Computed values

r²SCAN ΔSCF on r²SCAN+rVV10 geometries predicts that a surface O atom (bonded to 2 H and 2 Al; donating an H bond to Cl, donating 2 H bonds to O; level with the adsorbate-free surface's top heavy atom) beside reacted HCl (split into Cl (with no bond to the surface) and H (on O)) on (0001)-oriented α-Al2O3 with its surface hydroxylated to 15.3 bridging OH per nm² (coverage 0.73 per nm²) (remark: its lab check passed, but had no case like this; other products may be lower) has a core-level O 1s binding energy (from the vacuum level of the adsorbate-free surface, calibrated to one measured line) of 537.36 eV, a core-level O 1s binding-energy shift (relative to the substrate's own line) of 3.12 eV, an initial-state part of the O 1s shift (relative to the substrate's own line) of 2.43 eV and a final-state (screening) part of the O 1s shift (relative to the substrate's own line) of 0.69 eV.

r²SCAN+rVV10 predicts that an unsupported 6-cation-layer ZrO2 (110) slab cleaved from the tetragonal P42/nmc phase (indexed on a 3.6 × 3.6 × 5.2 Å cell, with 1 HCl taken up on each face per 26 Å² cell) (remark: not checked against measurements; the film left that phase as it relaxed, and what it became depends on the search; sensitive to the arrangement of H) has a magnitude of the difference between its faces' vacuum levels of 0.00 eV.

GGA-PBEsol gives zb-AlN:Mg,Sn with Mg on 4.17% and Sn on 4.17% of cation sites (stress-free, one quasi-random Al44Mg2Sn2N48 cell) (remark: not checked against measurements) a lattice constant a of 4.412 Å.

rev-vdW-DF2 on r²SCAN+rVV10 geometries predicts that one NH3 molecule in densified amorphous SiO2 (at one cell's lowest site, centred 1.84 Å from the nearest atom of the undisturbed glass, closest contact H to O 1.84 Å) (remark: not checked against measurements; the glass is a bond-switching model) has a solution energy (from the free gas, negative if bound) of -0.44 eV.